DFT results

Q: What does HISS give for N_O in low-density a-InGaZnO4 (5.24 g/cm³) (oxygen position formerly bound to gallium (1.83 Å), zinc (1.98 Å) and indium (2.05 Å)) (remark: a learned potential made the glass; not checked against measurements, and a related check on crystals missed; a single hole may be bound too weakly; one site in one model)?
A: The donor ionization energy (+/0) is 2.62 eV, the (0/-) CTL below the CBM is 1.14 eV, the (+/0) CTL above the VBM is 0.73 eV and the acceptor ionization energy (0/-) is 2.22 eV.

Q: What does HSE06 give for an O vacancy in amorphous In-Ga-Zn oxide (In:Ga:Zn = 4:1:1) (174-atom sample no. 2) (remark: a learned potential made the glass; not checked against measurements; the RPA puts such levels lower in energy; corrected for the glass's own relaxation)?
A: The depth of the thermodynamic transition level ε(+2/0) below the CBM, using the most stable site for each charge is -0.35 eV.

Task: estimate the r2SCAN result for O at an interstitial site in a-Ga2O3 (site that at defect charge 0 hosts a peroxo group, with two O–Ga bonds of 1.86 and 2.16 Å from one O and two of 1.90 and 2.16 Å from the other) (remark: a learned potential made the glass; not checked against measurements, and a related check on crystals missed; the RPA puts such levels lower in energy; one site in one model).
Answer: (0/2-) CTL below the CBM 1.03 eV

Task: estimate the HSE06 (relaxed in HSE06) result for substitutional N at the O site in a-InGaZnO with In:Ga:Zn = 1:4:1 (O site originally coordinated by two Ga at 1.83 and 1.87 Å and one In at 2.25 Å) (remark: a learned potential made the glass; not checked against measurements, and a related check on crystals missed; the RPA puts such levels lower in energy; one site in one model).
Answer: (+/-) CTL below the CBM 1.26 eV